At the DFT-r2SCAN level, Ge2 Si1 W3 Zr3 [P-62m] shows a DOS near EF (about ±0.2 eV) of 0.967 states/eV per atom. According to DFT-PBEsol, Al2 Ni1 [I4/mcm] has a DOS near EF (about ±0.2 eV) of 0.399 states/eV per atom, a Drude plasma energy ħω_p averaged over directions of 7.020 eV, a Drude ħω_p (ab-plane component) of 7.678 eV, a c-axis unscreened plasma energy of 5.471 eV, a product of resistivity and electron mean free path, averaged over directions of 8.459 10⁻¹⁶ Ω m² and an in-plane ρλ product of 7.209 10⁻¹⁶ Ω m².